DFT results

compound	space group	system	method	remark	result
baddeleyite-type HfO2	-	point defect Cr(Hf), charge 0, spin 1, about C1 symmetry, nucleus: O with 1 Cr at 1.89 Å and 2 Hf at 2.06 Å, 1.89 Å from the atom with the most spin	HSE06	-	isotropic ¹⁷O hyperfine constant A_iso 1.30 MHz; ¹⁷O anisotropic HFCC A_aniso (A∥ = A_iso + 2A_aniso) 4.03 MHz; CQ(¹⁷O) -3.54 MHz; EFG asymmetry parameter η 0.56; net unpaired spin inside the atomic Voronoi polyhedron 0.016 electrons; site-projected net spin of p character (PAW sphere) 0.001 electrons
α-quartz SiO2	P3_221	H(i)–C(Si) complex, charge 0, spin 1/2, about C1 symmetry, nucleus: O with 1 C at 1.37 Å and 1 Si at 1.65 Å, 1.37 Å from the atom with the most spin	r2SCAN on HSE06 geometries	this charge is never the stable one; in a test radical the isotropic part was over 25% off the all-electron value	isotropic ¹⁷O hyperfine constant A_iso -17.6 MHz; ¹⁷O anisotropic HFCC A_aniso (A∥ = A_iso + 2A_aniso) -16.8 MHz